Computed values

With PBEsol, we obtain for a (100)-oriented surface of MgPbSe$_{2}$ (space group C2/m) (d$_{slab}$ = 4.0 Å) an electron affinity of 2.74 eV. With PBEsol, we obtain for a (001)-oriented surface of α-gallium dibromide (space group Pnna) (d$_{slab}$ = 10.0 Å) a surface energy of 0.03 J/m2. With r2SCAN, we obtain for a (101)-oriented surface of LaY$_{5}$Al$_{4}$ (space group P4/mmm) (d$_{slab}$ = 10.5 Å) (remark: doubtful) a density of states within about 0.2 eV of the Fermi level of 0.833 states/eV per atom. With AM05, we obtain for the La$_{\mathrm{Au}}^{0}$ defect in SrLaAuSTe$_{2}$ (space group Cmcm) (supercell size: 36 atoms) (remark: doubtful: the moment doesn't fit the electron count, so bands are partly filled on this k-mesh) a net spin moment of the cell of 1.222 μB and a largest spin moment on one atom of 0.422 μB. With MACE-MPA-0 (machine-learned potential), we obtain for Ba$_{3}$Fe$_{2}$SnO$_{9}$ (space group P$\bar{3}$m1) a shear modulus (Hill average) of 63.61 GPa, a Young's modulus (Hill average) of 161.8 GPa, an elastic constant C11 of 208.3 GPa, an elastic constant C12 of 76.84 GPa, an elastic constant C13 of 68.74 GPa and an elastic constant C33 of 217.3 GPa. With HSE06, we obtain for the (111) surface of La6CSb2 (space group Fm-3m) (17.3 Å film) (remark: doubtful: it includes the strain energy of another functional's geometry) a surface energy of 0.64 J/m2. With PBEsol, we obtain for the O$_{\mathrm{N}}$ defect (site 1 of 4) in GaAl$_{4}$BN$_{6}$ (space group P3) (1 of 18 replaced) a net spin moment of the cell of 0.926 μB and a largest spin moment on one atom of 0.120 μB. With WC, we obtain for Ag$_{4}$Al$_{3}$ (space group Immm) a density of states within about 0.2 eV of the Fermi level of 0.291 states/eV per atom. With PBEsol, we obtain for the Cd$_{\mathrm{Mg}}$ defect in MgPt$_{2}$Ga (space group I4/mmm) (1 of 8 replaced) a substitution energy of 1.39 eV. With PET-OMat-S (machine-learned potential), we obtain for Pt$_{5}$Cu$_{7}$ (space group P3m1) an energy of formation of -0.11 eV/atom. With r2SCAN, we obtain for the Au$_{\mathrm{La}}^{0}$ defect in La$_{2}$Pt$_{2}$Au (space group P4/mbm) (supercell size: 30 atoms) a density of states within about 0.4 eV of the Fermi level of 0.454 states/eV per atom. Calculations on Li$_{3}$BiO$_{4}$ (space group Fmmm) with PBEsol (remark: doubtful: it relaxed to a cell whose proportions differ from the given one's by over 8%) yield an onset of strong absorption (10 per μm) of 2.250 eV, a reflectance at 589 nm of 20.26 %, a refractive index at 589 nm of 2.537, an extinction coefficient at 589 nm of 0.465, a refractive index at 193 nm of 2.140 and an extinction coefficient at 193 nm of 0.994.